First-principles data

Q: What does r²SCAN+rVV10 give for MnHg<sub>8</sub>P<sub>14</sub>S (Cm, monoclinic)?
A: The energy of formation is 0.04 eV per atom.

Task: estimate the DFT-PBEsol result for Pt<sub>6</sub>Al<sub>3</sub>Ge<sub>2</sub>Si (P2<sub>1</sub>, monoclinic).
Answer: energy of formation -0.78 eV per atom

Task: estimate the r²SCAN+rVV10 result for CsSc<sub>13</sub>In<sub>12</sub>Hf<sub>5</sub>Se<sub>36</sub> (P-1, triclinic).
Answer: energy of formation -1.43 eV per atom

Task: estimate the r²SCAN+rVV10 result for Mg<sub>2</sub>In<sub>4</sub>SeS<sub>7</sub> (Cm, monoclinic).
Answer: energy of formation -1.03 eV per atom

Q: What does r²SCAN+rVV10 give for InAs (indium arsenide) (Pnnm, orthorhombic)?
A: The energy of formation is -0.29 eV per atom.
In experiments on InAs (zincblende, F-43m), the formation enthalpy is -57.7 kJ/mol (300 K).

Q: What does r²SCAN+rVV10 give for Na<sub>4</sub>MgGa<sub>2</sub>SnO<sub>8</sub> (P2/m, monoclinic)?
A: The energy of formation is -2.16 eV per atom.

Q: What does DFT-r2SCAN give for Si<sub>2</sub>O(BO<sub>3</sub>)<sub>2</sub> (P321, trigonal)?
A: The energy of formation is -2.77 eV per atom.

Task: estimate the DFT-r2SCAN result for LaGa6 (I4/mmm).
Answer: energy of formation -0.31 eV per atom

Task: estimate the r²SCAN+rVV10 result for Ca<sub>9</sub>Zn(AsO<sub>4</sub>)<sub>6</sub>(O<sub>2</sub>) (P1, triclinic).
Answer: energy of formation -2.42 eV per atom

Q: What does r²SCAN+rVV10 give for π-SnS (P213)?
A: The energy of formation is -0.52 eV per atom.
Experimentally, SnS (Pnma) has a formation enthalpy of -100 kJ/mol (298 K).

Task: estimate the r²SCAN+rVV10 result for K<sub>4</sub>YSb<sub>3</sub>Te<sub>8</sub> (R-3m, rhombohedral).
Answer: energy of formation -0.85 eV per atom

Task: estimate the DFT-r2SCAN result for GeO<sub>2</sub> (germanium dioxide) (Cm, monoclinic).
Answer: energy of formation -1.79 eV per atom
Experiment gives GeO2 (phase not stated) a formation enthalpy of -538 kJ/mol (298 K).

Task: estimate the DFT-r2SCAN result for Mo<sub>2</sub>FeB<sub>2</sub> (molybdenum iron boride) (P4/mbm, tetragonal).
Answer: energy of formation -0.46 eV per atom

Q: What does r²SCAN+rVV10 give for Rb<sub>2</sub>Mg<sub>17</sub>Te<sub>18</sub> (P-4m2, tetragonal)?
A: The energy of formation is -1.02 eV per atom.

Q: What does r²SCAN+rVV10 give for TlScW<sub>2</sub>O<sub>8</sub> (P-3m1, trigonal)?
A: The energy of formation is -2.50 eV per atom.

Q: What does DFT-r2SCAN give for HfPt<sub>5</sub>Al (P4/mmm, tetragonal)?
A: The energy of formation is -1.04 eV per atom.

Task: estimate the vdW-DF-cx result for W<sub>2</sub>As<sub>3</sub>S<sub>4</sub> (P312, trigonal).
Answer: energy of formation -0.56 eV per atom

Q: What does revTPSS give for Y<sub>4</sub>Rh<sub>3</sub> (I-43d, cubic)?
A: The energy of formation is -0.60 eV per atom.

Task: estimate the DFT-r2SCAN result for Ra<sub>4</sub>Nb<sub>6</sub>O<sub>13</sub> (I4/mmm, tetragonal).
Answer: energy of formation -2.81 eV per atom

Task: estimate the DFT-r2SCAN result for RhSiP (Pmn2<sub>1</sub>, orthorhombic).
Answer: energy of formation -0.57 eV per atom

Q: What does DFT-r2SCAN give for Na<sub>2</sub>Mo<sub>3</sub>Se<sub>4</sub> (P-1, triclinic)?
A: The energy of formation is -0.86 eV per atom.

Q: What does DFT-r2SCAN give for perovskite strontium hafnium sulfide?
A: The energy of formation is -2.09 eV per atom.

Q: What does DFT-r2SCAN give for AlTiSbO6 (P42nm)?
A: The energy of formation is -2.64 eV per atom.

Task: estimate the DFT-r2SCAN result for K<sub>2</sub>NbSbO<sub>6</sub> (Fm-3m, cubic).
Answer: energy of formation -2.27 eV per atom

Q: What does DFT-r2SCAN give for ThNiGe<sub>2</sub> (Cmcm, orthorhombic)?
A: The energy of formation is -0.76 eV per atom.

Task: estimate the DFT-r2SCAN result for Co4AlB4 (Immm).
Answer: energy of formation -0.25 eV per atom

Q: What does DFT-r2SCAN give for Na2TiMoO6 (P-31c, trigonal)?
A: The energy of formation is -2.48 eV per atom.

Task: estimate the DFT-r2SCAN result for Cs<sub>2</sub>GeAs<sub>2</sub> (Ibam, orthorhombic).
Answer: energy of formation -0.55 eV per atom

Task: estimate the DFT-r2SCAN result for WMoC (P2<sub>1</sub>/c, monoclinic).
Answer: energy of formation -0.08 eV per atom

Q: What does r²SCAN+rVV10 give for SnP<sub>2</sub>O<sub>7</sub> (tin(IV) pyrophosphate) (P2<sub>1</sub>2<sub>1</sub>2<sub>1</sub>, orthorhombic)?
A: The energy of formation is -2.23 eV per atom.

Q: What does DFT-r2SCAN give for LiFe<sub>2</sub>Ir<sub>4</sub>Ga (P4/mmm, tetragonal)?
A: The energy of formation is -0.31 eV per atom.

Q: What does DFT-r2SCAN give for KIn<sub>3</sub>C<sub>2</sub> (Immm, orthorhombic)?
A: The energy of formation is -0.14 eV per atom.